First-principles data

r²SCAN, for the best-conducting or the mean polarisation run on Na2Ta2O5 [P42/mmc, #131] finished: energy of the lowest-lying plasmon mode for the most conducting or the mean polarization = 2.20 eV
r²SCAN, for the best-conducting or the mean polarisation run on Ag4TeS7 [Pm] finished: energy of the lowest-lying plasmon mode for the most conducting or the mean polarization = 2.05 eV
r²SCAN, for the best-conducting or the mean polarisation run on Y5In3 [P63/mcm, #193], wavelength: 633, thickness: 10 finished: energy of the lowest-lying plasmon mode for the most conducting or the mean polarization = 12.45 eV
PBEsol, for the best-conducting or the mean polarisation run on CaZnSb2 [P4/nmm], wavelength: 633, thickness: 10 finished: energy of the lowest-lying plasmon mode for the most conducting or the mean polarization = 14.44 eV